First-principles data

We ran vdW-DF-cx on a neutral Ti vacancy in Ti2NbAl9 (C2/m) (36-atom cell) and found that its mean density of states in a window of roughly ±0.4 eV centred on EF is 0.357 states/eV per atom. When the point defect N_O (site 3 of 5) in monoclinic TiO₂ (No. 5) (sublattice concentration 1/16) is calculated with LDA+U, the calculated max. energy gap near EF is 2.632 eV and the calculated HOMO-LUMO energy gap ΔEHL is 0.154 eV. Experiment gives undoped TiO2 (phase not stated) a band gap of 3.0 eV (bulk). We ran GGA-PBE on orthorhombic Ge₂N₂O(010) surface (No. 36) (t_film = 5.8 Å) and found that its mean nearest-neighbour distance is 1.772 Å, its separation of the film's two opposite outermost atomic planes is 4.385 Å and its smallest interatomic separation is 1.736 Å. When w-AlN(112̄0) surface (t_film = 9.4 Å) is calculated with LDA, the calculated lowest direct bandgap is 2.938 eV. When bulk AlN (P63mc) is measured, the band gap is 6.28 eV. We ran MACE-MPA-0 (machine-learned potential) on the point defect Ge_Sn in hexagonal Fe₃Sn (No. 194) (sublattice concentration 1/6) and found that its substitution energy is -0.36 eV. When monoclinic ordered SnS₁.₅Se₀.₅ (No. 12) is calculated with HSE06@PBE, the calculated lowest direct bandgap is 1.810 eV. When tetragonal Ga₂Sc₂PN₃ (No. 139) is calculated with MACE-MPA-0 (machine-learned potential) (remark: doubtful: the cell and its end members may not have kept one structure), the ΔH_mix relative to GaScN₂ (P4/mmm) and GaScP₂ (P4/mmm) is 115.4 meV atom⁻¹. When TaW3S6Te2 (P3m1) is calculated with rev-vdW-DF2 (remark: doubtful), the mean density of states in a window of roughly ±0.4 eV centred on EF is 0.259 states/eV per atom. When chalcopyrite LiInTe₂(110) surface (t_film = 13.8 Å) is calculated with HSE06@PBE, the electron affinity is 3.76 eV. We ran GGA-PBE on Mg4TeSe3 (P-43m) and found that its conduction-band effective mass is 0.21 mₑ. We ran GGA-PBE on tetragonal LaNi₂B₂C (No. 139) and found that its a-axis length is 3.789 Å, its unit cell dimension c is 9.837 Å, its ρ_calc is 6.817 g/cc, its mean nearest-neighbour distance is 1.902 Å and its smallest interatomic separation is 1.493 Å. Experimentally, LaNi2B2C (I4/mmm) has a = 3.793 Å (298 K). When tetragonal LaBC(100) surface (No. 107) (t_film = 6.0 Å) is calculated with r2SCAN+SOC, the electron work function is 3.39 eV. When monoclinic Fe₃Au₅ (No. 10) is calculated with PET-OMat-S (machine-learned potential), the volume per atom is 16.1 A^3/atom. When the neutral point defect Ga_Ge in cubic V₆GaGe (No. 200) (calculated in a cell of 32 atoms) is calculated with GGA-PBEsol, the total spin moment ms of the cell is 4.266 μB and the largest on-site spin moment is 0.151 μB. We ran r²SCAN on cubic VNiSi(110) surface (No. 216) (t_film = 7.8 Å) and found that its magnetic moment per atom is 0.34 μ_B/atom. We ran PW91 on the neutral point defect v_C (site 5 of 6) in trigonal ordered Sn₀.₅Si₀.₅C (No. 156) (relative to the pure elements, supercell of 36 atoms) (remark: doubtful: it includes the strain energy of another functional's geometry) and found that its formation enthalpy is 2.57 eV. We ran r²SCAN on the point defect Ge_Ga (site 3 of 3) in triclinic Ga₃AlAs₂P₂ (No. 1) (sublattice concentration 1/12) and found that its substitution energy is 1.95 eV. When cubic Cs₄SnPb₃Cl₁₂ (No. 229) is calculated with MACE-MPA-0 (machine-learned potential), the polycrystalline shear modulus in the Voigt-Reuss-Hill approximation is 10.23 GPa, the VRH-averaged elastic modulus E is 26.63 GPa, the maximum zone-centre vibrational frequency of the computational cell is 264.1 cm^-1, the Poisson's ratio νH in the Hill approximation is 0.302, the longitudinal acoustic velocity (polycrystalline average) is 3.096 km/s and the S-wave velocity of the polycrystalline material is 1.650 km/s. When the point defect Sn_Nb in tetragonal HfTaNbC₃ (No. 107) (sublattice concentration 1/5) is calculated with GGA-PBEsol, the substitution energy is 5.27 eV. When L21 Co₂FeSi(110) surface (t_film = 7.8 Å) is calculated with GGA-PBE, the magnetic moment per atom is 1.25 μ_B/atom. When the point defect Ag_Na in monoclinic NaLiAl₂O₄ (No. 12) (sublattice concentration 1/4) is calculated with HSE06@PBE, the calculated max. energy gap near EF is 5.091 eV and the calculated HOMO-LUMO energy gap ΔEHL is 5.091 eV. We ran PBE0@PBE on wurtzite AlAs(112̄0) surface (No. 186) (t_film = 16.2 Å) and found that its calculated lowest direct bandgap is 3.020 eV. When bulk AlAs (zincblende, F-43m) is measured, the smallest direct gap is 2.95 eV (300 K). We ran r²SCAN on trigonal AuNiPdSn(112̄0) surface (No. 156) (t_film = 8.0 Å) and found that its electron work function is 4.66 eV. When the point defect In_Cd in trigonal CdZn₅STe₅ (No. 156) (sublattice concentration 1/4) is calculated with HSE (remark: doubtful: differences from other cells or methods may come from unequal k-meshes, smearings or other settings), the calculated max. energy gap near EF is 1.088 eV, the total spin moment ms of the cell is 0.000 μB and the largest on-site spin moment is 0.000 μB. We ran PBEsol+D3(BJ) on a sheet of Ga2SeS (remark: doubtful) and found that its electron affinity is 3.72 eV. We ran GGA-PBEsol on orthorhombic Sc₂In₂AlN₅(010) surface (No. 44) (t_film = 6.8 Å) and found that its electron affinity is 3.24 eV. We ran GGA-PBEsol on Ga substituting for Sn in SnGe4C (P3m1) (1 in 4) and found that its substitution energy is -0.64 eV. When the (11-20) surface of TaPbS2 (P63/mmc) (8.2 Å film) is calculated with GGA-PBE, the electron work function is 3.92 eV. When monoclinic Al₅In₃Ga₂As₁₀ (No. 6) is calculated with LAK, the formation energy per atom is -0.50 eV atom⁻¹. When the point defect Sb_Si (next to 4 Ni, 1 Pd, 1 Pt and 4 Si) in tetragonal PtPd₂NiSi₄ (No. 99) (25% Sb doping, -2.4% biaxial strain in the (001) plane) is calculated with PBE+SOC, the mean density of states in a window of roughly ±0.4 eV centred on EF is 0.394 states/eV per atom. We ran PET-OMat-S+D3(BJ) (machine-learned potential) on monoclinic Zr₃Si₃N₈ (No. 5) and found that its volume per atom is 11.8 A^3/atom. When orthorhombic ordered Sc₀.₅Al₀.₅N(010) surface (No. 33) (t_film = 6.8 Å) is calculated with GGA-PBEsol, the IP is 4.48 eV.